With HSE06 hybrid DFT, we obtain for La2C2O(0 1 0) surface (C2/c, monoclinic) (6.4 Å thick layer) an E_vac − E_F of 1.9 eV.
Calculations on a slab model of the (11-20) surface of NiAuIn2 (approx. thickness 8 Å, Sn instead of the outermost In) with HSE06 hybrid DFT yield an E_vac − E_F of 4.4 eV.